First-principles data

Calculations on substitutional nitrogen (N_O) near the interface in an amorphous HfO₂-on-InGaZn₄O₇ stack, both layers amorphous (a-InGaZn₄O₇ side, 4.0 Å from interface 2, local coordination 1 Ga + 2 Zn) with r²SCAN (remark: one site in one model; the glass itself may hold the carrier; includes a wider rearrangement of the stack; not converged with the cell's size; an unsure charge correction; the same calculation in HSE06 missed its lab check) yield a transition level above valence band of amorphous InGaZn4O7 (+5/+2) of 0.78 eV.